ordered In0.25Al0.75P (P-43m, No. 215), platinum interstitial (Pt(i)), chemically ordered alloy by HSE06 (remark: a lower state may be missing; this method missed its lab check) -> minimum stable charge q_min 0.00 e